{"compound": "the reaction CH3CH(CH3)NCCH3* → CH3CH(CH3)NCCH2* + H* on Al/Ni-terminated NiAl(110)", "method": "optB88-vdW//rev-vdW-DF2", "remark": "the same calculation in rev-vdW-DF2 missed its lab check", "reaction barrier measured from the adsorbed reactant [eV]": 1.18}
{"compound": "CH₃O* → CH₃* + O* on the Al-terminated Al₃Ti(110) surface", "method": "optB88-vdW//rev-vdW-DF2", "remark": "the same calculation in rev-vdW-DF2 missed its lab check", "reaction barrier measured from the adsorbed reactant [eV]": 0.92}
{"compound": "the reaction Ru(acac)3* → Ru(CH3C(O)CHC(CH2)O)(acac)2* + H* on Ru(0001) precovered with 0.6 acac per nm²", "system": "1.59 nm² cell, acac: acetylacetonate", "method": "rev-vdW-DF2", "remark": "this method missed its lab check on clean surfaces' barriers", "reaction barrier measured from the adsorbed reactant [eV]": 0.16, "ΔETS relative to the clean surface (gas-phase reference for both) [eV]": 0.04}
{"compound": "the reaction HCO* → CH* + O* on Ru/Si-terminated CsCl-type RuSi(110)", "method": "optB88-vdW//rev-vdW-DF2", "remark": "the same calculation in rev-vdW-DF2 missed its lab check", "reaction barrier measured from the adsorbed reactant [eV]": 0.96}